Compound & Symmetry & Method & Result \\
\hline
Li2Tl2PuSe4 & C2/m & r2SCAN+rVV10 & electron density-of-states effective mass 6.1 m₀; effective DOS Nc (T = 300 K) 3.8e+20 cm^-3; separation between the lowest conduction band and the next one of the same spin 0.08 eV; effective mass of holes 0.97 m₀; valence-band density-of-states effective mass 1.2 m₀; 300 K effective density of valence-band states NV 3.3e+19 cm^-3 \\
BeCdS2 & I-42d, tetragonal & DFT-r2SCAN & electron density-of-states effective mass 0.29 m₀; effective DOS Nc (T = 300 K) 3.9e+18 cm^-3; CB1–CB2 separation 0.45 eV; effective mass of holes 0.87 m₀; valence-band density-of-states effective mass 0.95 m₀; 300 K effective density of valence-band states NV 2.3e+19 cm^-3 \\
MgCoGe2O6 & P21/c & r2SCAN+U & electron density-of-states effective mass 0.38 m₀; effective DOS Nc (T = 300 K) 5.8e+18 cm^-3; separation between the lowest conduction band and the next one of the same spin 0.97 eV; effective mass of holes 15 m₀; valence-band density-of-states effective mass 8.1 m₀; 300 K effective density of valence-band states NV 5.8e+20 cm^-3 \\
Bi2CmO4I & P4/mmm, tetragonal & DFT-r2SCAN & electron density-of-states effective mass 0.26 m₀; effective DOS Nc (T = 300 K) 3.4e+18 cm^-3; separation between the lowest conduction band and the next one of the same spin 1.60 eV; effective mass of holes 2.1 m₀; valence-band density-of-states effective mass 3.2 m₀; 300 K effective density of valence-band states NV 1.4e+20 cm^-3 \\
Ca2AcRuO6 & Pc & DFT-r2SCAN & electron density-of-states effective mass 11 m₀; effective DOS Nc (T = 300 K) 9.5e+20 cm^-3; separation between the lowest conduction band and the next one of the same spin 0.00 eV; effective mass of holes 17 m₀; valence-band density-of-states effective mass 15 m₀; 300 K effective density of valence-band states NV 1.5e+21 cm^-3 \\
Li3MnNbO6 & C2, monoclinic & r2SCAN+U & electron density-of-states effective mass 3.6 m₀; effective DOS Nc (T = 300 K) 1.7e+20 cm^-3; separation between the lowest conduction band and the next one of the same spin 0.15 eV; absolute energy difference between the majority- and minority-spin conduction band edges 0.84 eV; effective mass of holes 3.3 m₀; valence-band density-of-states effective mass 3.3 m₀ \\
LaO5SiTi & C2/c, monoclinic & r2SCAN+U & electron density-of-states effective mass 3.1 m₀; effective DOS Nc (T = 300 K) 1.3e+20 cm^-3; separation between the lowest conduction band and the next one of the same spin 0.00 eV; valence-band density-of-states effective mass 39 m₀; 300 K effective density of valence-band states NV 6.1e+21 cm^-3; splitting between the top valence band and the next same-spin band 0.00 eV \\
LTO Nd2NiO4 & - & r2SCAN+U & electron density-of-states effective mass 1.5 m₀; effective DOS Nc (T = 300 K) 4.7e+19 cm^-3; separation between the lowest conduction band and the next one of the same spin 0.10 eV; effective mass of holes 1.1 m₀; valence-band density-of-states effective mass 2.6 m₀; 300 K effective density of valence-band states NV 1e+20 cm^-3 \\
K4O5Os & C2, monoclinic & DFT-r2SCAN & electron density-of-states effective mass 14 m₀; effective DOS Nc (T = 300 K) 1.3e+21 cm^-3; separation between the lowest conduction band and the next one of the same spin 0.01 eV; valence-band density-of-states effective mass 23 m₀; 300 K effective density of valence-band states NV 2.8e+21 cm^-3; splitting between the top valence band and the next same-spin band 0.01 eV \\
Ca2LiN4Tc & Pmn21, orthorhombic & DFT-r2SCAN & electron density-of-states effective mass 3.8 m₀; effective DOS Nc (T = 300 K) 1.9e+20 cm^-3; CB1–CB2 separation 0.00 eV; effective mass of holes 6.7 m₀; valence-band density-of-states effective mass 8.5 m₀; 300 K effective density of valence-band states NV 6.2e+20 cm^-3 \\
CsCuF6Fe & P1, triclinic & r2SCAN+U & electron density-of-states effective mass 19 m₀; effective DOS Nc (T = 300 K) 2.1e+21 cm^-3; separation between the lowest conduction band and the next one of the same spin 0.33 eV; effective mass of holes 24 m₀; valence-band density-of-states effective mass 12 m₀; 300 K effective density of valence-band states NV 1.1e+21 cm^-3 \\
ClS3Tl & P-1, triclinic & r2SCAN+rVV10 & electron density-of-states effective mass 1.9 m₀; effective DOS Nc (T = 300 K) 6.8e+19 cm^-3; CB1–CB2 separation 0.10 eV; effective mass of holes 1.5 m₀; valence-band density-of-states effective mass 3.9 m₀; 300 K effective density of valence-band states NV 1.9e+20 cm^-3 \\
Na2Mn(CO3)2 & R-3 & r2SCAN+U & electron density-of-states effective mass 1.0 m₀; effective DOS Nc (T = 300 K) 2.6e+19 cm^-3; separation between the lowest conduction band and the next one of the same spin 0.53 eV; effective mass of holes 4.4 m₀; valence-band density-of-states effective mass 6.6 m₀; 300 K effective density of valence-band states NV 4.3e+20 cm^-3 \\
Sr3Cr2NbO9 & P-3m1 & r2SCAN+U & electron density-of-states effective mass 8.0 m₀; effective DOS Nc (T = 300 K) 5.7e+20 cm^-3; separation between the lowest conduction band and the next one of the same spin 2.16 eV; effective mass of holes 5.9 m₀; valence-band density-of-states effective mass 5.4 m₀; 300 K effective density of valence-band states NV 3.2e+20 cm^-3 \\
Ac2BrNSe & C2/m, monoclinic & r2SCAN+rVV10 & electron density-of-states effective mass 0.46 m₀; effective DOS Nc (T = 300 K) 7.9e+18 cm^-3; CB1–CB2 separation 1.25 eV; effective mass of holes 2.1 m₀; valence-band density-of-states effective mass 4.8 m₀; 300 K effective density of valence-band states NV 2.6e+20 cm^-3 \\
BiPSe4 & C2/c, monoclinic & r2SCAN+rVV10 & electron density-of-states effective mass 1.1 m₀; effective DOS Nc (T = 300 K) 2.9e+19 cm^-3; CB1–CB2 separation 0.53 eV; effective mass of holes 1.2 m₀; valence-band density-of-states effective mass 2.8 m₀; 300 K effective density of valence-band states NV 1.2e+20 cm^-3 \\
Ba2IO4P & P21/c, monoclinic & DFT-r2SCAN & electron density-of-states effective mass 0.53 m₀; effective DOS Nc (T = 300 K) 9.7e+18 cm^-3; CB1–CB2 separation 0.33 eV; effective mass of holes 3.1 m₀; valence-band density-of-states effective mass 4.6 m₀; 300 K effective density of valence-band states NV 2.5e+20 cm^-3 \\
FeF3·9H2O & R3 & r2SCAN+U+rVV10 & electron density-of-states effective mass 36 m₀; effective DOS Nc (T = 300 K) 5.5e+21 cm^-3; separation between the lowest conduction band and the next one of the same spin 0.00 eV; absolute energy difference between the majority- and minority-spin conduction band edges 2.59 eV; effective mass of holes 11 m₀; valence-band density-of-states effective mass 8.6 m₀ \\
C13H13ClN2OS & P-1, triclinic & r2SCAN+rVV10 & electron density-of-states effective mass 8.8 m₀; effective DOS Nc (T = 300 K) 6.6e+20 cm^-3; CB1–CB2 separation 0.03 eV; effective mass of holes 5.2 m₀; valence-band density-of-states effective mass 7.1 m₀; 300 K effective density of valence-band states NV 4.8e+20 cm^-3 \\
BiCa2O6Sb & R-3, rhombohedral & DFT-r2SCAN & electron density-of-states effective mass 1.3 m₀; effective DOS Nc (T = 300 K) 3.6e+19 cm^-3; CB1–CB2 separation 1.07 eV; effective mass of holes 2.1 m₀; valence-band density-of-states effective mass 6.3 m₀; 300 K effective density of valence-band states NV 4e+20 cm^-3 \\
F4MnN2 & C2/m, monoclinic & r2SCAN+U+rVV10 & electron density-of-states effective mass 14 m₀; effective DOS Nc (T = 300 K) 1.4e+21 cm^-3; separation between the lowest conduction band and the next one of the same spin 1.97 eV; absolute energy difference between the majority- and minority-spin conduction band edges 1.36 eV; effective mass of holes 6.7 m₀; valence-band density-of-states effective mass 5.9 m₀ \\
Fr3H7W & Fmm2, orthorhombic & DFT-r2SCAN & electron density-of-states effective mass 0.85 m₀; effective DOS Nc (T = 300 K) 2e+19 cm^-3; separation between the lowest conduction band and the next one of the same spin 0.44 eV; effective mass of holes 12 m₀; valence-band density-of-states effective mass 9.1 m₀; 300 K effective density of valence-band states NV 6.9e+20 cm^-3 \\
C16H12N4O22Rb2U & P-1, triclinic & r2SCAN+U & electron density-of-states effective mass 19 m₀; effective DOS Nc (T = 300 K) 2.1e+21 cm^-3; CB1–CB2 separation 0.08 eV; effective mass of holes 12 m₀; valence-band density-of-states effective mass 9.9 m₀; 300 K effective density of valence-band states NV 7.8e+20 cm^-3 \\
MnH2Cl6 & C2/c & r2SCAN+U+rVV10 & electron density-of-states effective mass 6.2 m₀; effective DOS Nc (T = 300 K) 3.8e+20 cm^-3; separation between the lowest conduction band and the next one of the same spin 0.00 eV; absolute energy difference between the majority- and minority-spin conduction band edges 1.80 eV; effective mass of holes 3.4 m₀; valence-band density-of-states effective mass 2.6 m₀ \\